Calculated properties

crystal & space group & case & method & remark & ⁸⁹Y principal hyperfine coupling constant (smallest in magnitude) [MHz] & intermediate-magnitude principal value of the ⁸⁹Y hyperfine tensor [MHz] & largest-magnitude principal value of the ⁸⁹Y hyperfine tensor [MHz] \\
\hline
ordered Hf$_{0.5}$Zr$_{0.5}$O$_2$ & Pc & Y-F pair (Y$_\text{Hf}$–F$_\text{O}$), polar orthorhombic phase, Hf and Zr in alternate (001) planes, charge +1, spin 1/2, on the O site with 2 Hf and 1 Zr at a mean 2.11 Å, about C1 symmetry, nucleus: Y with 1 F at 2.20 Å and 6 O at 2.20 to 2.35 Å, part of the defect, 2.35 Å from the atom with the most spin & HSE06 & a lower, rearranged state exists; the isotropic part lacks core polarization & 0.11 & 1.84 & 1.94 \\
cubic Y$_2$O$_3$ & - & vacancy-F pair (V$_\text{Y}$–F$_\text{O}$), charge -1, spin 1/2, on the Y site with 6 O at a mean 2.28 Å, about C1 symmetry, nucleus: Y with 6 O at 2.11 to 2.40 Å, 2.4 Å from the atom with the most spin & HSE06 & this charge is never the stable one; the isotropic part lacks core polarization & 3.91 & 5.77 & 6.13 \\
alpha-Al$_2$O$_3$ & R$\bar{3}$c & vacancy-Y pair (V$_\text{O}$–Y$_\text{Al}$), charge -1, spin 1/2, about C1 symmetry, nucleus: Y with 7 O at 2.12 to 2.99 Å, part of the defect and with the most spin & HSE06 & hardly checked against measurements for such a metal; the orbital term is left out, and may be large; the isotropic part lacks core polarization & 6.73 & -8.43 & -26.3 \\
hexagonal La$_2$O$_3$ & - & Y replacing La (Y$_\text{La}$), charge -1, spin 1/2, about Cs symmetry, nucleus: Y with 7 O at 2.22 to 2.95 Å, part of the defect, 5.22 Å from the atom with the most spin & HSE06 & hardly checked against measurements for such a metal; the defect's images may have set the spin's place; the isotropic part lacks core polarization & -0.36 & 2.05 & 2.36 \\